Within PBEsol, Sr3Ga3Ge2TaO14 (P321) is found to have an effective mass of electrons of 0.42 mₑ. Mn4TaNbO9 (P3c1) was studied in PBEsol (remark: doubtful), where its effective mass of electrons equals 2.85 mₑ. Within HSE06, Hg2P4SiSn (I-4) is found to have an effective mass of electrons of 0.09 mₑ. Within HSE06, CaZn2O3 (Immm) (on the lattice of SrZn2O3) is found to have an effective mass of electrons of 0.29 mₑ. Within r²SCAN, BiTaO4 (bismuth tantalate) (P2/c) (same cell size and shape as InTaO4) is found to have an effective mass of electrons of 0.89 mₑ. Within PBEsol, Ni3O8Sr2 (C2/m) is found to have an effective mass of electrons of 2.39 mₑ. Within HSE06, ZnLuAlTe4 (I-4) is found to have an effective mass of electrons of 0.45 mₑ. Al2SbAsS6Se2 (P1) was studied in PBEsol, where its effective mass of electrons equals 0.62 mₑ. ilmenite nickel(II) titanate (R-3) was studied in PBEsol (remark: doubtful), where its effective mass of electrons equals 2.16 mₑ. Within PBEsol, CdSnO3 (cadmium metastannate) (R-3c) is found to have an effective mass of electrons of 0.14 mₑ. Within r2SCAN+D3(BJ), I7Nb3Te (P3m1) (+0.8% [11-20] uniaxial strain) is found to have an effective mass of electrons of 0.93 mₑ. Within r²SCAN, N3NbSr3 (Cmcm) (same cell size and shape as Ca3NbN3) is found to have an effective mass of electrons of 0.72 mₑ. Within TASK, HfS7SeSn3 (R3m) is found to have an effective mass of electrons of 0.44 mₑ. Within r2SCAN+rVV10, C2H7N3O2 (P-1) is found to have an effective mass of electrons of 3.16 mₑ. Within r²SCAN, Na2SiSrTe4 (I222) is found to have an effective mass of electrons of 0.39 mₑ. AsK2Li (Cmcm) was studied in PBEsol, where its effective mass of electrons equals 0.15 mₑ. Within PBEsol, Pb2S3TeZn2 (R3m) (same cell size and shape as Pb2Cd2S3Te) is found to have an effective mass of electrons of 0.73 mₑ. HfS3 (hafnium trisulfide) (P21/m) (-1.5% [100] uniaxial strain) was studied in TASK, where its effective mass of electrons equals 0.63 mₑ. Within GLLB-SC, SeTe2Zn3 (C222) ((001) in-plane biaxial strain of +1.5%) is found to have an effective mass of electrons of 0.05 mₑ. Within PBEsol, AlAsGaP (P3m1) (+3% (0001) biaxial strain, out-of-plane dimension fixed) is found to have an effective mass of electrons of 0.08 mₑ. C5RuSe5 (C2/c) (at a pressure of 2 GPa) was studied in r2SCAN+rVV10, where its effective mass of electrons equals 4.23 mₑ. Within PBEsol, AgAlSiTe4 (I-4) (+1.6% [001] uniaxial strain) is found to have an effective mass of electrons of 0.39 mₑ. Within vdW-DF2, C16H2Br2F10N4 (P-1) (at a pressure of 2 GPa) (remark: doubtful) is found to have an effective mass of electrons of 6.94 mₑ. AlB4As5 (Imm2) was studied in BEEF-vdW (remark: doubtful), where its effective mass of electrons equals 0.33 mₑ. Within PBEsol, CdHg3Mg4S2Se6 (Cm) (remark: doubtful: the gap is so narrow that the bands may be inverted) is found to have an effective mass of electrons of 0.06 mₑ. Within PBEsol, Lu2OS2 (P21/c) (at a pressure of 10 GPa) is found to have an effective mass of electrons of 1.15 mₑ. Within HLE17, CaHfN2 (Pmmn) (remark: doubtful) is found to have an effective mass of electrons of 0.42 mₑ. Within HSE06, AuCaGeNaS4 (C2) ((010) in-plane biaxial strain of -1.5%) is found to have an effective mass of electrons of 0.55 mₑ. Within r²SCAN, ordered GaSe0.75S0.25 (P63mc) (-1.2% [1-100] uniaxial strain) is found to have an effective mass of electrons of 0.42 mₑ. Within r²SCAN, FO4SeTl3 (I4/mcm) (-1.2% [001] uniaxial strain) is found to have an effective mass of electrons of 0.76 mₑ. Within HSE06, N2Na2Si (C2/m) (same cell size and shape as Na2CN2) is found to have an effective mass of electrons of 0.32 mₑ. Within PBEsol+D3(BJ), Ba2Cd2Cu2S5 (C2/m) is found to have an effective mass of electrons of 0.45 mₑ.